InCu2Ca2 [Cmmm]
functional: DFT-r2SCAN
average volume per atom: 22.5 Å3/atom

Rb2FeCl2F2 [C2/m]
functional: r2SCAN+U
average volume per atom: 23.0 Å3/atom